{"formula": "monoclinic PbCdSn2Se4", "sg": "P2/m, No. 10", "case": "chlorine-for-selenium substitution (Cl(Se)) (next to 1 Cd, 2 Pb and 3 Sn), 1 in 16", "xc": "vdW-DF3-opt2", "remark": "doubtful: it includes the strain energy of another functional's geometry", "ΔE_sub [eV]": -0.42}
{"formula": "tetragonal La2PoTe", "sg": "P4/mmm, No. 123", "xc": "GGA-PBEsol", "average volume per atom [A^3/atom]": 33.8}
{"formula": "SrAu2SnS4", "sg": "I222", "case": "(100) surface, 9.7 Å film", "xc": "vdW-DF2", "E_vac − E_CBM [eV]": 4.54}
{"formula": "monoclinic MgBeHg4S6", "sg": "Cm, No. 8", "xc": "DFT-LDA", "remark": "doubtful: it includes the strain energy of another functional's geometry", "energy of mixing ΔE_mix (reference states: MgHg2S3 and BeHg2S3, both in space group Cmc21) [meV/atom]": 6.085}